r²SCAN predicts that Ga_Hf defect near the interface between amorphous HfO2 and the amorphous In3GaZn2O8 beneath it (0.7 Å into the amorphous HfO2 from interface 2, at a site bonded to 8 O) (remark: one site in one model; shallow levels aren't counted) has a stable charge state at the a-In3GaZn2O8 VBM of 0.00 e and a q at EF = E_CBM of amorphous In3GaZn2O8 of -1 e.